{"formula": "AcZn2PAs3N", "sg": "Cm", "xc": "r2SCAN", "remark": "doubtful: the cell and its end members may not have kept one structure", "energy relative to the composition-weighted average of AcZn2PN4 and AcZn2PAs4 in their I-42m forms [meV atom⁻¹]": 58.34}